CoO2 in C2/m by r2SCAN+U -> highest spin moment in any atom-centred sphere 0.72 μ_B
CsTl2InF6 in R-3m by r2SCAN shifted to the HSE06 gap -> long-wavelength refractive index 1.61, high-frequency dielectric constant 2.59, 589 nm refractive index 1.63, optical anisotropy Δn in the long-wavelength limit 0.016, Δn(589 nm) 0.018, V-number 35
Sr6CaH12 in R-3 by r2SCAN meta-GGA -> mean atoms-in-molecules (AIM) basin volume for Sr 21.8 Å3, mean atoms-in-molecules (AIM) basin volume for Ca 16.4 Å3, mean atoms-in-molecules (AIM) basin volume for H 15.9 Å3
La9Sb5O5 in P4/n by r2SCAN+rVV10 -> plasma frequency 2.01 eV, root-mean-square Fermi velocity 3.55 ×10⁵ m/s, ρ·λ 46.6 ×10⁻¹⁶ Ω m², lowest free-carrier plasma energy 1.20 eV, largest intraband plasma frequency 2.31 eV, ρλ product along the best axis 36.7 ×10⁻¹⁶ Ω m²
calcium pyroniobate (Ca2Nb2O7) in P-1 by r2SCAN meta-GGA -> incompressibility 85 GPa
CePt2B in P6_222 by r2SCAN meta-GGA -> DOS at EF 0.36 per eV per atom
K3MnPu2S6 in C2/m by r2SCAN+rVV10 -> mean atoms-in-molecules (AIM) basin volume for K 20.7 Å3, mean atoms-in-molecules (AIM) basin volume for Mn 12.6 Å3, mean atoms-in-molecules (AIM) basin volume for Pu 19.6 Å3, mean atoms-in-molecules (AIM) basin volume for S 31.1 Å3
C16H14Cu2I2S2 in P-1 by r2SCAN+rVV10 -> formation energy per atom 0.0 eV/atom
Cs3Cu2CdBr9 in P-3m1 by r2SCAN+U+rVV10 -> ρλ along the worst axis 83.3 ×10⁻¹⁶ Ω m²
Ba2CdO2I2 in C2/m by r2SCAN+rVV10 -> volume 28 Å^3/atom
K2NpSbTe4 in P2/m by r2SCAN+rVV10 -> formation energy per atom -1.0 eV/atom
C7H5KO5S in P-1 by r2SCAN+rVV10 -> [1−10]-direction electron mass 3.1 m0, me* at 12° from [11−1] 7.6 m0, me* at 12° from [111] 14 m0